Computed values

1. interstitial O atom in the vicinity of the a-HfO$_2$/a-In$_2$O$_3$ interface, inside the amorphous HfO$_2$ film, 2.5 Å off interface 1, +2 state bonded to 2 hafnium and 1 oxygen, -2 state bonded to 3 hafnium: r2SCAN (remark: one site in one model; a metastable level in HSE06; the defect moves or rebonds away from this site; the same calculation in HSE06 missed its lab check) transition level above valence band of amorphous In2O3 (0/-1) 0.80 eV